According to RPBE, Mn diffusion along the Σ9 (111)/(-1-15)[1-10] asymmetric tilt grain boundary in fcc Cu (remark: the same calculation in r2SCAN missed its lab check; metastable, as the host can rebuild around the defect; may depend on the cell's width) has a migration barrier of the Mn interstitial or interstitialcy (along [1-10]) of 0.78 eV and a migration barrier of the Mn interstitial or interstitialcy (along [11-2]) of 1.71 eV. At the HISS level, oxygen-vacancy–hydrogen complex near the interface of an amorphous Al2O3 film on amorphous SiO2 (1.7 Å into the amorphous SiO2 from interface 1) (remark: one site in one model; shallow levels aren't counted; the passivant doesn't stay bonded at the defect) shows a stable charge with the Fermi level at the VBM of amorphous Al2O3 of 3 e and a stable charge with the Fermi level at the CBM of amorphous Al2O3 of -1 e. At the HSE06 level, a potassium interstitial in MgZnSe2 [P-4m2] (an ordered alloy) (remark: the carriers may be the host's own; a lower state may be missing; the host's gap may be too narrow; this method missed its lab check) shows a transition level above valence band (+1/0) of 2.67 eV and a transition level below conduction band (+1/0) of 0.27 eV. According to PBE0-D3(BJ)/SMD//B3LYP-D4, Si-Si bond scission by HF2⁻(aq) at the SiH2-SiH2 unit of cyclo-SiH2(SiH2)5 (a molecular model of a-Si) (3 further explicit waters, etchant at 1 mol/L, an alternative to the lowest path found, associative path) (remark: this method missed its lab check) has a Gibbs energy barrier at 25 °C (largest rise from the reactants or any minimum reached first) of 116.5 kJ/mol. At the harmonic transition-state theory on rev-vdW-DF2 level, the reaction Al(CH3CH(CH2)CH3)2(Me-amd)* → Al(CH3CH(CH2)CH3)2* + Me-amd* on Al-terminated θ-CuAl2(001) (Me-amd: N,N'-dimethylacetamidinate) (remark: this method missed its lab check on barriers; the path may rise further; only an estimate, as no saddle converged) shows a log10 of the reaction probability per collision from the gas (300 °C) of -0.6. At the LAK on r²SCAN geometries level, an O atom (bonded to 2 In and 1 Ga; 2.81 Å from the defect) at an O vacancy holding one H (charge -1; as H on metal; the missing O was bonded to 2 In, 1 Ga and 1 Zn; nearest metals In at 2.1 Å, Zn at 2.1 Å, Ga at 2.3 Å, In at 2.9 Å and Ga at 3.4 Å) in amorphous In-Ga-Zn-O (In:Ga:Zn = 2:3:1) (remark: such values missed their lab check; a learned potential made the glass; it may ionize in a larger cell; metals trap two of the electrons, and in HSE06 such forms are almost never as stable as charge +1) shows a quadrupole coupling C_Q of ¹⁷O of 4.93 MHz. According to r²SCAN+rVV10, InMe3 adsorbed on hydroxylated α-Al2O3(0001), with 5.1 terminal OH and 5.1 bridging OH per nm² (coverage 0.73 per nm², intact) (remark: partly dissociated, with a bond stretched by over 18%; a bond of the surface opens) has a deformation energy of the surface of 1.81 eV, a deformation energy of the adsorbate of 1.79 eV, an interaction energy of the deformed adsorbate and surface of -4.73 eV and a nonlocal dispersion term of the adsorption energy of -0.43 eV. At the LC-ωPBE-D3(BJ)/SMD//B3LYP-D4 level, the aqueous-phase oxidation of SiH2(OH)-GeH3 (a cluster representing SiGe) at the Si-Ge bond by the ClO⁻ ion (3 further explicit waters, etchant at 1 mol/L, one-step oxidation) (remark: this method missed its lab check) shows a Gibbs energy of the reactant complex relative to the separated reactants (25 °C) of 18.3 kJ/mol, a Gibbs energy of the transition state relative to the separated reactants (Si-O forms, Ge-O forms, Si-Ge breaks and O-Cl breaks, 25 °C) of 41.6 kJ/mol and a Gibbs energy of the product complex relative to the separated reactants (25 °C) of -417.9 kJ/mol. At the r²SCAN level, Hf diffusion along the (10-11)[1-210] symmetric tilt grain boundary in hcp Ru (remark: this method missed its lab check) shows a segregation energy from its most stable site in bulk Ru (negative if bound) of -0.52 eV. According to r²SCAN+rVV10//rev-vdW-DF2, the reaction Ti(N(CH3)2)2Cl2* → Ti(N(CH3)2)Cl2* + N(CH3)2* on Al-terminated Al3Ti(110) precovered with 2.9 N(CH3)2 per nm² (1.4 nm² cell) (remark: the same calculation in rev-vdW-DF2 missed its lab check on clean surfaces' barriers; the layer rearranges into a higher form than its reference, and a lower one may exist; may include the slab's own magnetism) has an activation barrier from the adsorbed reactant of 1.03 eV. According to r²SCAN, an O atom (bonded to 3 Ga; 2.03 Å from the defect) at an O vacancy (charge 0; the missing O was bonded to 3 Ga; nearest metals Ga at 1.4 Å, Ga at 1.7 Å, Ga at 2.3 Å, Ga at 3.3 Å and Ga at 3.4 Å) in amorphous form of Ga2O3 (remark: such values missed their lab check; a learned potential made the glass; includes a lasting rearrangement of the glass) has a quadrupole coupling C_Q of ¹⁷O of 4.76 MHz and a field-gradient asymmetry η of 0.81. According to TASK, an As dangling bond (backed by two Ga and one As) with added NH2 near the interface of Al2O3 on As-terminated GaAs(001) (1.2 Å into the GaAs from interface 2, the lower As-terminated (001) face of GaAs against Al2O3) (remark: one site in one model; shallow levels aren't counted; a lower structure may be missing; the passivant also bonds to other atoms) has a stable charge with the Fermi level at the VBM of GaAs of 0.00 e and a stable charge with the Fermi level at the CBM of GaAs of -2 e. According to r²SCAN molecular dynamics, a recoiling Sb atom in Sb2Te3 (tetradymite structure, bonded to 6 Te, 140-atom cell at 0 K, at r2SCAN+rVV10's lattice, kicked about 3° off the line of one of its bonds, away from that neighbour, 3° from pointing at a bonded neighbour, 127° from the c axis, on a line that passes 0.2 Å from the Te atom 3.2 Å ahead) has a farthest excursion of the struck atom (after a recoil of 6.91 eV) of 1.21 Å, a farthest excursion of the struck atom (after a recoil of 9.95 eV) of 1.32 Å, a farthest excursion of the struck atom (after a recoil of 11.9 eV) of 1.38 Å, a farthest excursion of the struck atom (after a recoil of 14.3 eV) of 1.44 Å, a farthest excursion of the struck atom (after a recoil of 17.2 eV) of 1.50 Å and a farthest excursion of the struck atom (after a recoil of 20.6 eV) of 1.56 Å. At the PBEsol ΔSCF on r²SCAN+rVV10 geometries level, an Al atom (bonded to O and 2 C, and to O of the surface) of intact adsorbed AlMe2(OiPr) on fluorine-terminated (101) surface of α-cristobalite SiO2 with 4.9 F atoms/nm² (coverage 0.61 per nm²) (remark: its lab check passed, but had no case like this; its calibration, in a metal, may not carry over) shows a core-level Al 2p3/2 binding energy (from the vacuum level of the adsorbate-free surface, calibrated to one measured line) of 79.85 eV. At the ωB97X-D3(BJ) level, the transition state of the gas-phase protolysis Sc(Me-amd)3 + CH3OH → Sc(Me-amd)2(CH3O) + HMe-amd (singlet path; HMe-amd: N,N'-dimethylacetamidine, Me-amd: N,N'-dimethylacetamidinate) shows a H-N distance (forming bond) of 1.47 Å and a H-N Mayer bond order (forming bond) of 0.23. According to B3LYP-D4/C-PCM, the transition state in the aqueous oxidation of the Si-Si bond of Si(SiH3)(OH)2-SiH3 (a cluster model of silicon) by HOCl (3 further explicit waters, etchant at 1 mol/L, one-step oxidation; at this point: 2 Si-O bonds form, Si-Si breaks, O-Cl breaks and 2 H transfers) has a Si-Si distance (bond to the leaving group) of 2.378 Å, a magnitude of the imaginary frequency of 334 cm-1, a Si-O distance (forming bond) of 1.971 Å and an angle between the forming bond and the bond to the leaving group of 82 degrees. According to r²SCAN-D4//ωB97X-D3(BJ), the product complex of the gas-phase protolysis ZrF3I + HI → ZrF2I2 + HF (singlet) (remark: not checked against measurements) has an enthalpy at 298 K relative to the separated reactants of 5.6 kJ/mol. According to HSE06-D3(BJ)//r²SCAN+rVV10, the etch step SF6(g) → 2 F (each on 1 Ni) + SF4 (on 1 Ni), where the SF4 is held only through its F, with no bond from its S to the surface (SF6 breaking its S-F bond) on unpassivated NiO(100) surface (1.38 nm² cell) (remark: not checked against measurements; its electronic state is in doubt; no Hubbard U) has an adsorption energy before reaction (negative if bound) of -0.28 eV and a reaction energy (from the separated reactants to the product) of 1.03 eV. According to r²SCAN on r²SCAN+rVV10 geometries, a surface O atom (bonded to H and 2 La, and to C of the adsorbate; donating an H bond to O; 0.1 Å above the adsorbate-free surface's top heavy atom) beside intact adsorbed HCOOH on hydroxylated hexagonal La2O3(0001), with 10.0 OH per nm² (coverage 0.83 per nm²) (remark: one of several forms of this termination; the surface is metastable, as it has a lower form; at best metastable, as a reacted form is lower; a bond of the surface opens) has a Bader charge of O (ground state) of -1.22 e. According to ωB97M-V/C-PCM//B3LYP-D4, the Zr(OH)3-OZr(OH)3 + H2C2O4 Zr-O bond-cleavage step in water, on a cluster model of ZrO2 (3 further explicit waters, etchant at 1 mol/L, a path on which the metal first binds the new group) (remark: this method missed its lab check; in ωB97M-V/SMD it lies below a neighboring minimum, so is no barrier from that side; includes the metal's uptake of water; the metal may hold too few waters; forms with a further bridge, which can be much lower, were left out) has a Gibbs energy of the first transition state relative to the separated reactants (Zr-O forms, 25 °C) of -110.5 kJ/mol. At the HSE06 level, near-interface O interstitial in Si2N2O/Si(001) (4.4 Å into the amorphous Si2N2O from interface 1, bonded to 2 Si at charge 0, bonded to 3 Si at charge -2, Fermi level at the VBM of Si, against O2 molecules) (remark: one site in one model; not converged with the cell's size; not checked against measurements) shows a formation energy (charge -2) of 1.24 eV. According to RPBE at r²SCAN's lattice, a defect pair of a hydrogen interstitial and a hydrogen interstitial in wurtzite beryllium oxide [P6_3mc] (charge 0, C3v symmetry, local vibrational mode: the highest of 3, mainly a stretch of H-H) has a harmonic wavenumber of 4694 cm-1. At the r²SCAN-D4//ωB97X-D3(BJ) level, CuI + CH4 → CuH(CH3)I (gas phase, oxidative addition) (remark: the same calculation in ωB97M-V missed its lab check on transition metals' reaction enthalpies; a species has a lower, rearranged form; a species is a high-lying triplet, not what would really form) shows a reaction enthalpy at 298 K of 183.4 kJ/mol. At the r²SCAN+rVV10 level, the reaction Al-O + H2 → Al-H + H-O of one molecule with one Al-O bond in amorphous Al3O3N network (at one 1.74 Å bond picked for a low transition state, with the attacked Al bonded to 3 O and 1 N, and the leaving O to 3 Al at angles of 117° and 126° to the bond, with the molecule beside it, before it reacts) (remark: a learned potential made the glass) shows a distance from the attacked Al to the leaving O of 1.76 Å, a distance from the attacked Al to the molecule's attacking H of 2.41 Å, a distance from the molecule's attacking H to the transferred H of 0.75 Å and a distance from the leaving O to the transferred H of 2.08 Å. According to r²SCAN, an In atom (bonded to 4 O; 3.36 Å from the defect) at interstitial H (charge -1; as a hydroxyl; nearest metals Zn at 2.5 Å, In at 2.8 Å, In at 3.0 Å, In at 3.1 Å and Zn at 3.2 Å) in amorphous In-Ga-Zn oxide (In:Ga:Zn = 2:1:2) (remark: not checked against measurements; a learned potential made the glass; metals trap two of the electrons, and in HSE06 such forms are almost never as stable as charge +1; without the cell's charged background, about 0.2 eV higher per unit of positive charge; with the core hole its sign may differ) has an initial-state In 1s binding-energy shift (relative to its element's mean in the defect-free film) of -0.24 eV and an initial-state In 1s binding-energy shift (relative to the same atom without the defect) of 0.08 eV. At the r²SCAN level, an excess Sn atom in non-crystalline HfO2 (charge +2, Fermi level at mid-gap, mean over cells' lowest sites) (remark: not checked against measurements; a learned potential made the glass; the glass settled further in some cells) shows a solution energy (against bulk Sn) of 0.70 eV and a solution energy (against a free Sn atom) of -2.43 eV. According to ωB97M-V//ωB97X-D3(BJ), gas-phase electron-impact dissociative ionization of MoO2Cl2(THF) to MoO2Cl(THF)⁺ + Cl, with 2 electrons outgoing (thf: tetrahydrofuran) (remark: not checked against measurements) has a thermochemical threshold energy at 0 K of 10.36 eV. According to HSE06, F_O in a-InGaZnO4 (at an O site originally bonded to Ga at 1.84 Å, Zn at 1.96 Å, In at 2.19 Å) (remark: a learned potential made the glass; not checked against measurements; one site in one model) has a Fermi level, counted upwards from the conduction band minimum, at which the ion takes two electrons and parts into a neutral O vacancy and a distant ion (charge +1) of 0.80 eV. At the r²SCAN+rVV10 with HSE06 band edges level, a substitutional rhodium impurity at the cadmium site in Mg3CdTe4 [P-43m] (an ordered alloy, with the pure elements as reservoirs) (remark: not checked against measurements) shows a formation energy with Fermi level in mid gap of 2.33 eV and a most stable charge with Fermi level in mid gap of 0.00 e. At the HSE06 level, N on O's site with added H near the interface of amorphous HfO2 on amorphous In2O3 (0.6 Å into the amorphous In2O3 from interface 1) (remark: one site in one model; the passivant doesn't stay bonded at the defect; its depth differs with its charge; this method missed its lab check) shows an isotropic N-14 hyperfine coupling of the atom with the most spin (charge state +1) of 30.1 MHz. At the transition-state theory on r²SCAN+rVV10 level, one Cl atom on free-standing graphene with a single C vacancy whose 3 rim atoms are replaced by N (remark: not checked against measurements; bonds of the sheet break open; the atom probably desorbs more easily than it passes; rough, by a factor of ten or more; no tunnelling) shows a log10 of the rate of crossing the barrier through the sheet in s⁻¹ (from where it lands, 25 °C) of -83.8, a log10 of the prefactor for crossing the barrier through the sheet in s⁻¹ (from where it lands, 25 °C) of 11.7, a log10 of the rate of crossing the barrier through the sheet in s⁻¹ (from where it lands, 400 °C) of -30.5 and a log10 of the prefactor for crossing the barrier through the sheet in s⁻¹ (from where it lands, 400 °C) of 11.8. At the ωB97X-D3(BJ) level, gaseous W(PH2)Cl4 shows a dipole moment of 1.57 D.